1. YCu2GeSi (space group I4mm, tetragonal): r2SCAN volume-normalized absorption cross section of a small nanosphere in water (400–700 nm) 16 μm²/μm³, volume-normalized absorption cross section of a small nanosphere in water (700–1350 nm) 5.9 μm²/μm³
2. KNaPaF6 (space group P-3, trigonal): r2SCAN net spin moment 0.00 μ_B/atom